First-principles data

Cu2AgMg (100) surface (space group I4/mmm), 9.6 Å film | DFT-PBEsol | electronic density of states near the Fermi level (within about 0.2 eV): 0.427 states/eV per atom